Computed values

compound, symmetry, case, theory, remark, result
(101) surface of α-cristobalite SiO2 with a single-silanol density of 4.9 nm⁻², -, "N atom (in C8H24N4O3Ta; bonded to 2 C and Ta; accepting an H bond from O; N-C 1.46 Å, N-Ta 1.99 Å) of the adsorbed product of the step O-Ta(NMe2)4* + O3 → O-Ta(NMe2)3(NMeCH2-OOOH)* (earlier: Ta(NMe2)5 binds at O-H and loses NMe2 as HNMe2), coverage = 0.61/nm2", PBEsol ΔSCF on r2SCAN+rVV10 geometries, not checked against measurements; the product may have lower forms, "N 1s core-level shift vs. N bonded to 2 C and Ta in gas-phase Ta(NMe2)5, averaged over 5 such atoms 1.18 eV"
Pt3Ge2 (platinum germanide), Cmcm, -, TASK, not checked against measurements; the lattice has imaginary phonons at 295 K in one or more functionals, ρλ along the a axis at constant λ 9.28 ×10⁻¹⁶ Ω m²; ρ₀λ product along b (constant mean free path approximation) 16.2 ×10⁻¹⁶ Ω m²; ρλ along the c axis at constant λ 16.4 ×10⁻¹⁶ Ω m²; orientation-averaged ρ₀λ figure of merit in the constant-mean-free-path approximation 13.0 ×10⁻¹⁶ Ω m²
monoclinic HfO2, P21/c, "Mg on Hf's site next to Zr on Hf's site, charge -1, spin 1/2, about C1 symmetry, nucleus: Hf with 7 O at 2.03 to 2.21 Å, 2.16 Å from the atom with the most spin", r2SCAN on HSE06 geometries, this charge is never the stable one, integrated spin magnetization in the atom's Voronoi volume -0.013 electrons
"heavily silicon-doped AlP (F-43m, 1.5×10²¹ dopant atoms/cm³ on 6.25% of the aluminum sites)", -, "periodic dopants in the neutral charge state, lattice vectors of the r2SCAN-relaxed undoped host, spin-orbit effects omitted", HSE06 on r2SCAN geometries, not checked against measurements, number of free electrons donated by each dopant atom 1; calculated band gap Eg of the undoped host 2.284 eV
ScF3(100) surface at a six-coordinate site, -, "reaction Sc* + 3 F* + 2 pyridine(g) → Sc vacancy + ScF3(py)2(g) (py = pyridine) at a top Sc atom (originally bonded to 6 F), 1.62 nm² supercell", ωB97M-V//r2SCAN+rVV10, not checked against measurements; includes a rearrangement of the surface; the vacancy's form may be peculiar to r2SCAN+rVV10, "overall reaction energy, normalised to the number of atoms removed 1.91 eV"
the gas-phase reaction TiCpF3 → TiCpF2 + F, -, -, a collision-limit estimate on CCSD(T)//PBE0-D3(BJ), not checked against measurements, log₁₀ of the upper-bound high-pressure-limit rate coefficient in s⁻¹ at 200 °C -39.6; log₁₀ of the upper-bound high-pressure-limit rate coefficient in s⁻¹ at 300 °C -29.6; log₁₀ of the upper-bound high-pressure-limit rate coefficient in s⁻¹ at 400 °C -22.7
monoclinic gallium sesquioxide, -, "Fe_Ga-Li_Ga pair, charge 0, spin 5/2, on the Ga site with 4 O at a mean 1.84 Å and the Ga site with 6 O at a mean 2.00 Å, about C1 symmetry, nucleus: O with 2 Ga at 1.83 to 1.98 Å and 1 Fe at 1.94 Å, 1.94 Å from the atom with the most spin", PBEsol on HSE06 geometries, not a gapped ground state in this method, ¹⁷O isotropic hyperfine coupling constant -12.6 MHz; anisotropic part b of the ¹⁷O hyperfine interaction (A∥ = a_iso + 2b) -1.45 MHz; ¹⁷O nuclear quadrupole coupling e²Qq/h 4.62 MHz; integrated spin magnetization in the atom's Voronoi volume 0.162 electrons
H-terminated Ge(111) (one H per top-layer Ge atom), -, "Hf atom (in C6H18HfN3; bonded to 3 N, and to Ge of the surface) of the adsorbed product of the step Ge-H* + Hf(NMe2)4 → Ge-Hf(NMe2)3* + HNMe2, coverage = 0.80/nm2", r2SCAN+rVV10, the product may have lower forms, d_Hf-N 2.01 Å; d(Hf–Ge_surf) 2.80 Å; vertical offset Δz from the highest non-H atom of the pre-adsorption surface 3.1 Å
amorphous Ga-Zn oxide (Ga:Zn = 2:1), -, "O atom (bonded to 2 Ga and 1 Zn at 1.84 to 1.97 Å) (the higher in coupling of 2 such), defect-free, quenched sample 6", r2SCAN with semicore states, such values missed their lab check; a learned potential made the glass, ¹⁷O C_Q 5.32 MHz
"GaAs(110), with one OH on each top Ga and one H on each top As", -, "band of the Ga-O stretch of OH bonded to Ga (5 modes per cell) at the reacting site before the step O-H* + MoO2Cl2 → O-MoO2Cl* + HCl, 1.4 nm² cell", GGA-PBEsol, -, mean harmonic wavenumber weighted by IR intensity 615 1/cm
bare Rh(111) surface, -, "Cl atom (in Cl3W; bonded to W) of the adsorbed product of the step WCl4* → WCl3* + Cl* (earlier: WCl5 dissociates at its bond to Cl), coverage = 1.01/nm2", r2SCAN ΔSCF on r2SCAN+rVV10 geometries, "its lab check passed, but had no case like this; the product may have lower forms", "Cl 2p3/2 binding energy (referenced to the Fermi level, calibrated to one measured line) 198.03 eV"
In-Zn-O in the amorphous phase (In:Zn at. ratio 5:1), -, "O atom (bonded to 3 In at 2.07 to 2.12 Å), melt-quench model no. 4, without defects", LAK on r2SCAN geometries, such values missed their lab check; a learned potential made the glass, ¹⁷O C_Q 5.45 MHz
amorphous In-Ga-Zn oxide (In:Ga:Zn = 2:1:3), -, "O atom (neighbours Zn at 2.04 Å (which has 5 O), In at 2.07 Å (4 O), In at 2.12 Å (5 O), Zn at 2.14 Å (5 O); 2.73 Å from the defect) at an O vacancy (charge 0; the missing O was bonded to 2 In and 1 Zn; nearest metals In at 1.7 Å, In at 2.2 Å, Zn at 2.4 Å, In at 3.0 Å and In at 3.1 Å), 1 eV broadening, energy scale calibrated to ZnO's measured peak", r2SCAN with half a core hole, not checked against measurements; a learned potential made the glass, cross section at the 1st of 3 maxima in the O K-edge NEXAFS spectrum 0.93 Mb; oxygen K-edge photoabsorption cross section at peak 2 of 3 0.74 Mb; O K-edge XANES peak cross-section (peak 3 of 3) 0.86 Mb
clean La2O3(0001) (hexagonal polymorph), -, "etch step *LaBr2 + HBr(g) → *LaBr2-Br + H (on 1 O), where Br is shared with La (HBr splitting its H-Br bond; once the site has reacted with 2 HBr), cell area 1.20 nm²", RPBE//r2SCAN+rVV10, not checked against measurements; a barrierless path may exist; a lower path may exist; the saddle may be that of another motion, "energy barrier from the adsorbed reactants to the transition state 0.02 eV; TS energy relative to isolated reactants 0.05 eV; Ea,rev 1.44 eV"
HCOOH* dissociation into HCOO* + H* on the Mo(321) surface at an acac coverage of 1.8 nm⁻², -, "1.67 nm² cell, acac: acetylacetonate", harmonic transition-state theory on r2SCAN+rVV10//rev-vdW-DF2, the same calculation in rev-vdW-DF2 missed its lab check on clean surfaces' barriers; the layer has a lower arrangement that the search missed, log10 of the forward rate coefficient in s⁻¹ at 200 °C 9.3; log10 of the forward rate coefficient in s⁻¹ at 300 °C 9.9; log10 of the forward rate coefficient in s⁻¹ at 400 °C 10.4; base-10 logarithm of the per-site reverse rate constant in s⁻¹ at 300 °C and unit coverages -6.2
bare W(110) surface, -, "surface W atom (bonded to 10 W, and to N and Ti of the adsorbate; 0.1 Å above the adsorbate-free surface's top heavy atom) beside the adsorbed product of the step Ti(NMe2)3* → Ti(NMe2)2* + NMe2* (earlier: Ti(NMe2)4 dissociates at its bond to NMe2), coverage = 0.88/nm2", RPBE ΔSCF on r2SCAN+rVV10 geometries, "its lab check passed, but had no case like this; the product may have lower forms", "W 4f7/2 binding energy (referenced to the Fermi level, calibrated to one measured line) 31.27 eV; W 4f7/2 CLS relative to the substrate component -0.12 eV"